GAM gives the (101) facet of ordered Mg0.2Zn0.8Zr (space group #123) (13.0 Å film) (remark: doubtful: it includes the strain energy of another functional's geometry) a γ_surf of 2.00 J/m^2.
DFT (r2SCAN) gives the (10-11) surface of Zr5C4 (space group R-3m) (8.6 Å film) a work function Φ of 3.26 eV.
HSE06+D3(BJ) predicts that the Be_Ga defect in 2H beta-GaSe (1 in 16) (remark: doubtful: it includes the strain energy of another functional's geometry) has a substitution energy of 1.01 eV.
DFT (r2SCAN) predicts that the (100) facet of Hf3NiGe2 (space group #62) (10.6 Å film) has a mean distance to the closest neighbouring atom of 2.513 Å, a geometric slab thickness excluding atomic radii of 10.47 Å and a minimum nearest-neighbour distance of 2.364 Å.
DFT (PBEsol) gives the (0001) facet of Ru2Co (space group #164) (12.6 Å film) a density of electronic states g(E) within roughly 0.2 eV on either side of the Fermi level of 1.573 states/eV per atom, a spin polarization P close to the Fermi level of -6.04 % and a maximum local spin moment of 0.928 μB.
hybrid DFT (HSE06) predicts that the Zn_Ni defect (site 1 of 3) in MgNi2O4 (space group #12) (1 in 8) has a cell spin magnetic moment of 6 μB and a maximum local spin moment of 0.905 μB.
r2SCAN+SOC predicts that La3GeN (space group C2/m) has a density of electronic states g(E) within roughly 0.4 eV on either side of the Fermi level of 0.706 states/eV per atom.
SevenNet-0 (machine-learned potential) predicts that Nb5Ru6Pt (space group #71) has a formation enthalpy of -0.26 eV atom⁻¹.